First-principles data

Q: What does DFT-r2SCAN give for a defect pair of Ta replacing Hf and La replacing Hf in monoclinic HfO₂ (defect charge of 0)?
A: The O Bader charge (one atom, 1.3 Å from the defect center) is -1.25 e, the O Bader charge (one atom, 1.4 Å from the defect center) is -1.24 e, the O Bader charge (one atom, 2.4 Å from the defect center) is -1.25 e, the O Bader charge (one atom, 2.6 Å from the defect center) is -1.35 e, the O Bader charge (one atom, 2.7 Å from the defect center) is -1.28 e and the O Bader charge (one atom, 2.9 Å from the defect center) is -1.34 e.

Q: What does r2SCAN on r2SCAN+rVV10 geometries give for a surface O atom (bonded to Si, and to Cr of the adsorbate; 0.4 Å below the adsorbate-free surface's top heavy atom) beside the adsorbed product of the step O-H* + CrO2Cl2 → O-CrO2Cl* + HCl on SiO₂(101) (α-cristobalite, single SiOH: 4.9 nm⁻²) (surface coverage 0.61 nm⁻²) (remark: the product may have lower forms; less sure, as electrons probably drifted into a level that the hole pulls down)?
A: The Bader charge of O with the core hole (hole charge included) is -0.77 e.